At the PBEsol level, Hf1 O6 Pb1 Sr2 in Pmm2 shows a cell volume per atom of 14.5 Å^3/atom.
At the PBE level, BaMgTi2O6 in Amm2 shows a ρ_calc of 4.505 g/cm3, a mean NN distance of 1.954 Å, a unit-cell edge length a of 7.628 Å, a lattice parameter b of 5.622 Å, a length of lattice vector c of 6.075 Å and an avg. NN distance at the Mg site (5 neighbors) of 2.189 Å.
According to EAM (force field), Ag2 Al5 Ni1 in Pmm2 (-1.2% biaxial strain parallel to (001)) (remark: doubtful: it relaxed to a cell whose proportions differ from the given one's by over 8%) has a cell volume per atom of 16.0 Å^3/atom.
At the PBEsol level, NbTi3C2Si2 in Pmm2 (+0.5% biaxial strain in the (010) plane) (remark: doubtful) shows a minimum first-shell distance around Si of 2.625 Å.
Experiment gives BaTiO3 (P4mm) a band gap of 3.3 eV (n-type). At the WC level, tetragonal perovskite BaTiO3 shows a theoretical energy band gap of 1.83 eV.
According to LDA, B2 MnNi in Pm-3m has a total magnetic moment per atom of 2.06 Bohr magnetons per atom.
According to PBEsol, Ga1 In3 P1 Sb3 in Pmm2 (+2.25% biaxial strain parallel to (001)) has a cell volume per atom of 31.2 Å^3/atom.
According to PBEsol, Ag1 Cu4 Pd1 Sn2 in R3m has a ρ_calc of 9.742 g/cm3, a mean NN distance of 2.663 Å, a unit-cell edge length a of 4.396 Å, a length of lattice vector c of 21.56 Å and an avg. NN distance at the Pd site (8 neighbors) of 2.672 Å.
At the PBE level, Nb1 V2 in P-3m1 (same cell size and shape as Ti2Nb) shows a density of states N(E) averaged over approximately EF ± 0.2 eV of 2.094 states/eV per atom, a spin polarisation near the Fermi level of 1.83 % and a maximum local spin moment of 0.549 μB.
At the PBE level, Mo1 P3 Ta1 W1 in Cm (-1% biaxial strain parallel to (100)) shows a cell volume per atom of 14.8 Å^3/atom.
According to r2SCAN+rVV10, Al1 Ga1 N4 Y2 in P3m1 (P = 3 GPa) has a hole effective mass (harmonic mean over directions) of 2.496 m₀.
According to PBEsol, MgZnSe2 in R3m (+3% uniaxial strain along [0001]) has a frequency of the lowest Γ-point optical mode (negative values denote imaginary frequencies) of 54.54 cm⁻¹.
At the r2SCAN level, Hg1 S2 Sn1 in P-6m2 shows a density of states N(E) averaged over approximately EF ± 0.2 eV of 0.171 states/eV per atom.
At the PET-OMat-S (machine-learned potential) level, Cl1 N1 V1 in Cmmm (P = 4 GPa) shows a cell volume per atom of 13.3 Å^3/atom.
According to PET-OMat-S (machine-learned potential), Al2 As1 Bi1 in P3m1 (same cell size and shape as Al2AsSb) has an incompressibility of 63 GPa.
At the PBEsol level, Ba3 Hf1 O9 Zr2 in Cmm2 (same cell size and shape as Ba3HfTi2O9) shows a theoretical smallest valence-to-conduction band gap at the same k-point of 3.399 eV.